{"compound": "Cd3ZnS2Se2", "space_group": "Cmm2", "method": "PET-OMat-S (machine-learned potential)", "mean atomic volume [Å3/atom]": 26.3}